Computed values

At the r2SCAN with HSE06's shift level, amorphous zinc silicon indium oxide (Zn0.7Si0.16In0.14O1.23) (remark: a learned potential made the glass) shows a refractive index at 633 nm of 1.930.
At the r2SCAN with HSE06's shift level, amorphous IGTO (Sn:Ga:In = 43:39:18) (remark: a learned potential made the glass) shows a refractive index at 633 nm of 2.039.
According to r2SCAN with HSE06's shift, amorphous SiC0.444N0.143 (ρ = 2.342 g/cm³) (remark: a learned potential made the glass; this method failed a lab check: refractive index) has a refractive index at 633 nm of 3.313.
According to r2SCAN with HSE06's shift, amorphous gallium tin zinc oxide (Ga0.39Sn0.36Zn0.25O1.555) (remark: a learned potential made the glass) has a refractive index at 633 nm of 1.998.
According to r2SCAN with HSE06's shift, amorphous Zn40Sn23Al21In16 oxide (remark: a learned potential made the glass) has a refractive index at 633 nm of 1.977.
At the r2SCAN with HSE06's shift level, amorphous Ga80Sn20 oxide (remark: a learned potential made the glass) shows a refractive index at 633 nm of 1.938.
At the r2SCAN with HSE06's shift level, a-In$_{14.6}$Zn$_{14.6}$Ge$_{11.4}$O$_{59.3}$ (remark: a learned potential made the glass) shows a refractive index at 633 nm of 1.995.
At the r2SCAN with HSE06's shift level, amorphous gallium zinc aluminum indium oxide (Ga0.47Zn0.27Al0.14In0.12O1.365) (remark: a learned potential made the glass) shows a refractive index at 633 nm of 1.895.
According to r2SCAN with HSE06's shift, amorphous Sn32Zn29Ga25In14 oxide (remark: a learned potential made the glass) has a refractive index at 633 nm of 2.037.
At the r2SCAN with HSE06's shift level, amorphous Sn40Zn39In21 oxide (remark: a learned potential made the glass) shows a refractive index at 633 nm of 2.091.
At the r2SCAN with HSE06's shift level, amorphous In-Zr-O (cation ratio In:Zr = 95:5) (remark: a learned potential made the glass) shows a refractive index at 633 nm of 2.147.
According to r2SCAN with HSE06's shift, amorphous B0.526N0.474:H (22 at.% H, ρ = 2.014 g/cm³) (remark: a learned potential made the glass; this method failed a lab check: refractive index) has a refractive index at 633 nm of 1.956.